DFT results

dissociative step Si2H6* → 2 SiH3* on the Si-terminated Mo3Si(110) slab precovered to 8.9 Si nm⁻², slab area 1.35 × 10⁻¹⁴ cm² per cell by rev-vdW-DF2 -> r‡(Si–Si), breaking bond 2.59 Å, transition-state imaginary-mode wavenumber with immobile slab atoms, sign dropped 308 cm^-1, transition-state net Bader charge of the adsorbate 0.06 e, E_ZPE(TS) − E_ZPE(IS) -0.04 eV